First-principles data

MACE-MPA-0 (machine-learned potential) run on MgLi₄P₂ in No. 136 finished: ΔHf = -0.6 eV/atom
GGA-PBEsol run on BaSrAl₄Se₄Te₄ in No. 21 finished: conduction-band effective mass = 0.38 mₑ